Simulation summary

At the DFT-r2SCAN level, NaRhSn2 in I-42d, tetragonal shows a total magnetic moment per atom of 0.00 μB per atom.
At the DFT-r2SCAN level, MgRuS2 in P-3m1, trigonal shows a total magnetic moment per atom of 0.00 μB per atom.
At the DFT-r2SCAN level, La2GeS in I41/amd, tetragonal shows a total magnetic moment per atom of 0.00 μB per atom.
At the r2SCAN+U level, CaPbV2O8 in C2, monoclinic shows a total magnetic moment per atom of 0.00 μB per atom.